ωB97M-V//ωB97X-D3(BJ) predicts that the gas-phase ion-pair formation e⁻ + YCp2Br → YCpBr⁺ + Cp⁻ + e⁻ (remark: not checked against measurements) has a thermochemical threshold energy at 0 K of 8.38 eV.

r2SCAN+rVV10 predicts that the reaction PH2* → PH* + H* (decomposition of an adsorbed fragment; the group's H moves to a surface C atom that is two bonds from its site) at two neighbouring top atoms (C-PH2 and bare C) on otherwise H-covered diamond(111) (0.88 nm² cell) has a H-C distance at the transition state (a bond that the reaction forms) of 1.60 Å, a P-H distance at the transition state (a bond that the reaction breaks) of 1.63 Å and a lower bound on the transition state's imaginary frequency of 1332 cm-1.